Simulation summary

Task: estimate the r2SCAN+SOC result for Y substituting for La in La2IrRh3Ga4 [C222] (1 in 6).
Answer: mean density of states in a window of roughly ±0.4 eV centred on E_F 0.474 states/eV per atom

Task: estimate the r2SCAN result for a neutral Sb vacancy (8-fold site) in MgLaSb2 [P4/nmm] (64-atom cell).
Answer: mean density of states in a window of roughly ±0.4 eV centred on E_F 0.466 states/eV per atom

Task: estimate the PBEsol result for a neutral Pt vacancy in BaMg2PtSi [I4mm, #107] (supercell of 25 atoms) (remark: doubtful: the average over energy may be far from the value at the Fermi level itself, and can even change the other way).
Answer: mean density of states in a window of roughly ±0.4 eV centred on E_F 0.439 states/eV per atom

Task: estimate the TM result for Cd substituting for Sn (site 1 of 3) in CaNb6Sn6 [P6/mmm] (1 in 12).
Answer: mean density of states in a window of roughly ±0.4 eV centred on E_F 0.621 states/eV per atom

Task: estimate the HSE06 result for a substitutional Mg impurity at the Ag site in AgAu5 [P4/mmm, #123] (1 out of 4).
Answer: mean density of states in a window of roughly ±0.4 eV centred on E_F 0.243 states/eV per atom

Q: What does r2SCAN give for a neutral Ti vacancy (site 1 of 2) in N2NbTi [P2/m, #10] (supercell of 24 atoms)?
A: The mean density of states in a window of roughly ±0.4 eV centred on E_F is 0.402 states/eV per atom.

Q: What does optPBE-vdW give for As2NiSrV [I-4m2, #119]?
A: The mean density of states in a window of roughly ±0.4 eV centred on E_F is 0.561 states/eV per atom, the spin polarization P close to the Fermi level is 40.79 % and the highest spin magnetic moment among all atomic sites is 1.148 μ_B.

Task: estimate the r2SCAN result for CaMo2O4 [Cmcm, #63].
Answer: mean density of states in a window of roughly ±0.4 eV centred on E_F 0.285 states/eV per atom

Task: estimate the PBEsol result for ordered CoSn0.5Ge0.5 [P21/c, #14].
Answer: mean density of states in a window of roughly ±0.4 eV centred on E_F 0.887 states/eV per atom, modulus of rigidity (Hill average) 62.70 GPa, Hill-averaged Young's modulus 165.3 GPa, Poisson's ratio (Voigt–Reuss–Hill average) 0.318, longitudinal sound speed in the polycrystalline material 5.122 km s⁻¹ and transverse sound velocity v_t of the polycrystalline aggregate 2.646 km s⁻¹

Q: What does HSE06 give for C3MoSiTa [P3m1, #156]?
A: The mean density of states in a window of roughly ±0.4 eV centred on E_F is 0.334 states/eV per atom.

Q: What does HSE06 give for a neutral C vacancy (next to 6 Ta) in TaWC [P-3m1] (48-atom cell)?
A: The mean density of states in a window of roughly ±0.4 eV centred on E_F is 0.338 states/eV per atom.

Task: estimate the PBEsol result for a substitutional O impurity at the N site (site 1 of 3) in Al5InN3P3 [P3m1, #156] (1 out of 12).
Answer: mean density of states in a window of roughly ±0.4 eV centred on E_F 0.143 states/eV per atom

Task: estimate the MVS result for a neutral C vacancy (next to 6 Ta) in As2C2HfTa3 [P3m1, #156] (supercell of 32 atoms).
Answer: mean density of states in a window of roughly ±0.4 eV centred on E_F 0.291 states/eV per atom

Task: estimate the optB88-vdW result for a substitutional Zr impurity at the Sc site (8-fold site) in Ge3Sc5 [P63/mcm, #193] (1 out of 20).
Answer: mean density of states in a window of roughly ±0.4 eV centred on E_F 0.708 states/eV per atom

Task: estimate the PBEsol result for Fr3Bi [Fm-3m].
Answer: mean density of states in a window of roughly ±0.4 eV centred on E_F 0.492 states/eV per atom

Q: What does PBEsol give for IrTi3 [Immm, #71]?
A: The mean density of states in a window of roughly ±0.4 eV centred on E_F is 1.015 states/eV per atom.

Task: estimate the HSE06 result for a neutral Ni vacancy (next to 7 Fe, 4 Ni and 1 Si) in Fe5Ni6Si [C2/m, #12] (supercell of 24 atoms).
Answer: mean density of states in a window of roughly ±0.4 eV centred on E_F 0.324 states/eV per atom, spin polarization P close to the Fermi level -32.88 %, net spin magnetic moment per cell 37.12 μ_B and highest spin magnetic moment among all atomic sites 3.294 μ_B

Task: estimate the LDA result for Al5Cr2V2 [Immm, #71].
Answer: mean density of states in a window of roughly ±0.4 eV centred on E_F 0.926 states/eV per atom, spin polarization P close to the Fermi level 1.70 % and highest spin magnetic moment among all atomic sites 0.781 μ_B

Task: estimate the PBEsol result for VRh [P4/mmm].
Answer: mean density of states in a window of roughly ±0.4 eV centred on E_F 1.103 states/eV per atom

Q: What does HSE06 give for a substitutional Ga impurity at the Si site (9-fold site) in Nb5Si3 [Fmmm, #69] (1 out of 12)?
A: The mean density of states in a window of roughly ±0.4 eV centred on E_F is 0.292 states/eV per atom.

Q: What does PBEsol give for a neutral Si antisite on the Sn site (site 4 of 5) in GeSi6Sn5 [Cm, #8] (supercell of 36 atoms)?
A: The mean density of states in a window of roughly ±0.4 eV centred on E_F is 0.120 states/eV per atom.

Q: What does r2SCAN give for Ta2CN [Cmc21]?
A: The mean density of states in a window of roughly ±0.4 eV centred on E_F is 0.498 states/eV per atom.

Q: What does optB88-vdW give for Ti5Nb [P2/m]?
A: The mean density of states in a window of roughly ±0.4 eV centred on E_F is 1.598 states/eV per atom.

Q: What does PBEsol give for a neutral Sb vacancy in CaCuSb [P63/mmc, #194] (supercell of 24 atoms) (remark: doubtful: the average over energy may be far from the value at the Fermi level itself, and can even change the other way)?
A: The mean density of states in a window of roughly ±0.4 eV centred on E_F is 0.201 states/eV per atom.